{"compound": "monoclinic Ga2Se3 (010) covered by orthorhombic Ru2Si (001)", "method": "r²SCAN+rVV10", "remark": "this method failed a lab check: work of separation", "work of separation per unit area [J/m²]": 1.86}
{"compound": "rock-salt ThGe (100) covered by cubic TiC (100)", "method": "r²SCAN+rVV10", "work of separation per unit area [J/m²]": 2.35, "d_min (film–substrate) [Å]": 2.07, "Φ(film) − Φ(substrate) [eV]": 0.779}
{"compound": "cubic NbC (100) covered by tetragonal Sn (110)", "method": "r²SCAN+rVV10", "work of separation per unit area [J/m²]": 1.06, "d_min (film–substrate) [Å]": 2.38, "Φ(film) − Φ(substrate) [eV]": 0.794}
{"compound": "β-TeO3 (0001) covered by cubic Na2Se (111)", "method": "r²SCAN+rVV10", "work of separation per unit area [J/m²]": 1.75, "d_min (film–substrate) [Å]": 1.85, "dipole potential step across the interface [eV]": -5.45}
{"compound": "P63/mmc Ru(0001) on P63/mmc Ti3Al(0001)", "method": "r²SCAN+rVV10", "work of separation per unit area [J/m²]": 5.58, "d_min (film–substrate) [Å]": 2.35, "Φ(film) − Φ(substrate) [eV]": 0.710}
{"compound": "Imma Ca3GeO(110) on Fd-3m Si(111), fit 3", "method": "r²SCAN+rVV10", "work of separation per unit area [J/m²]": 3.09, "d_min (film–substrate) [Å]": 1.68, "dipole potential step across the interface [eV]": -1.34}
{"compound": "P21/c Co2Al9(101) on P63/mmc V2AlC(0001)", "method": "r²SCAN+rVV10", "work of separation per unit area [J/m²]": 4.18, "d_min (film–substrate) [Å]": 2.29, "Φ(film) − Φ(substrate) [eV]": -0.660}
{"compound": "orthorhombic TiSi (001) covered by hexagonal Pd2Ge (10-10)", "method": "r²SCAN+rVV10", "work of separation per unit area [J/m²]": 3.74, "d_min (film–substrate) [Å]": 2.34, "Φ(film) − Φ(substrate) [eV]": 0.639}